{"formula": "MnPdAl2", "sg": "P4/mmm, no. 123", "case": "point defect Al(Mn)^×, periodic cell with 32 atoms", "xc": "WC", "density of states within about 0.4 eV of the Fermi energy [states/eV per atom]": 0.473, "spin polarisation near the Fermi level [%]": -17.52, "total magnetic moment per cell [μ_B]": 15.43, "largest single-site spin moment (m_max) [μ_B]": 2.411}
{"formula": "Sc2BiS", "sg": "R-3m, no. 166", "case": "point defect Se(S), 1 of 7 replaced", "xc": "HISS", "density of states within about 0.4 eV of the Fermi energy [states/eV per atom]": 0.354}
{"formula": "La5In3O", "sg": "Fmmm, no. 69", "xc": "DFT (r2SCAN)", "density of states within about 0.4 eV of the Fermi energy [states/eV per atom]": 0.847}
{"formula": "Mn2Fe2Co3Ni9", "sg": "Pmm2, no. 25", "xc": "DFT (PBEsol)", "density of states within about 0.4 eV of the Fermi energy [states/eV per atom]": 1.042, "spin polarisation near the Fermi level [%]": -7.22, "modulus of rigidity (Hill average) [GPa]": 113.9, "Young's modulus E in the Hill approximation [GPa]": 289.8, "largest single-site spin moment (m_max) [μ_B]": 2.776, "Voigt-Reuss-Hill Poisson ratio ν_VRH": 0.272}
{"formula": "MoP2", "sg": "P21", "xc": "DFT (PBEsol)", "density of states within about 0.4 eV of the Fermi energy [states/eV per atom]": 0.178}
{"formula": "Ni5AgIn9", "sg": "P31m, no. 157", "case": "point defect Va(In)^× (next to 1 Ag, 6 In and 5 Ni), periodic cell with 30 atoms", "xc": "DFT (r2SCAN)", "density of states within about 0.4 eV of the Fermi energy [states/eV per atom]": 0.344}
{"formula": "MoPd6Zn", "sg": "P4/mmm", "case": "neutral Zn vacancy, 32-atom cell", "xc": "DFT (PBEsol)", "density of states within about 0.4 eV of the Fermi energy [states/eV per atom]": 0.716}
{"formula": "Ni6Zn2C", "sg": "P4/mmm, no. 123", "xc": "optPBE-vdW", "density of states within about 0.4 eV of the Fermi energy [states/eV per atom]": 0.603}
{"formula": "FeCoNi3", "sg": "P3m1, no. 156", "case": "point defect Ru(Co) (next to 6 Co, 3 Fe and 3 Ni), dopant: Ru, 25%", "xc": "DFT (LDA)", "density of states within about 0.4 eV of the Fermi energy [states/eV per atom]": 1.399, "spin polarisation near the Fermi level [%]": -33.27, "total magnetic moment per cell [μ_B]": 19.3, "largest single-site spin moment (m_max) [μ_B]": 2.232}
{"formula": "Cu2Al3", "sg": "P-3m1, no. 164", "case": "point defect Rh(Cu), 1 of 18 replaced", "xc": "AM05", "density of states within about 0.4 eV of the Fermi energy [states/eV per atom]": 0.251}
{"formula": "TaS2", "sg": "Cmcm, no. 63", "xc": "rev-vdW-DF2", "density of states within about 0.4 eV of the Fermi energy [states/eV per atom]": 0.641}
{"formula": "Ag3SnSe4", "sg": "Fmm2, no. 42", "xc": "MS1", "density of states within about 0.4 eV of the Fermi energy [states/eV per atom]": 0.521}
{"formula": "Hf2TaRu", "sg": "P4/mmm", "case": "Zr substituting for Hf, 1 in 16", "xc": "HSE12s", "density of states within about 0.4 eV of the Fermi energy [states/eV per atom]": 0.678}
{"formula": "La7YCo3", "sg": "P3, no. 143", "xc": "DFT (r2SCAN)", "density of states within about 0.4 eV of the Fermi energy [states/eV per atom]": 1.018}
{"formula": "ScZrAl", "sg": "I4mm, no. 107", "case": "point defect Ta(Zr), 1 of 9 replaced", "xc": "DFT (r2SCAN)", "density of states within about 0.4 eV of the Fermi energy [states/eV per atom]": 0.780}
{"formula": "Mg4Pt2GaSi", "sg": "P-6m2, no. 187", "case": "point defect Ga(Mg)^× (next to 3 Ga, 4 Mg and 4 Pt), periodic cell with 32 atoms", "xc": "DFT (PBEsol)", "density of states within about 0.4 eV of the Fermi energy [states/eV per atom]": 0.209}